Calculated properties

Task: estimate the r²SCAN with half a core hole result for an O atom (neighbours Zn at 1.84 Å (which has 4 O), In at 2.09 Å (5 O), In at 2.14 Å (5 O); 2.79 Å from the defect) at an O vacancy (charge +2; the missing O was bonded to 1 Ga and 3 Zn; nearest metals Zn at 1.8 Å, Ga at 2.0 Å, Zn at 2.8 Å, Zn at 2.8 Å and In at 3.5 Å) in amorphous InGaZnO4 of low density (5.24 g/cm³) (1 eV broadening, energy scale calibrated to ZnO's measured peak) (remark: such values missed their lab check; a learned potential made the glass; includes a lasting rearrangement of the glass).
Answer: O K-edge absorption onset at a cross section of 0.25 Mb 531.41 eV, O K-edge XAS intensity-weighted average energy (IWAE, 528–548 eV) 538.78 eV, oxygen K-edge absorption peak energy (1st of 5 peaks) 533.2 eV, E_peak (O K-edge XAS, 2nd of 5 peaks) 534.9 eV, energy position of peak 3 of 5 in the O K-edge absorption spectrum 537.4 eV and energy of the 4th of 5 peaks in the oxygen K-edge X-ray absorption spectrum 544.4 eV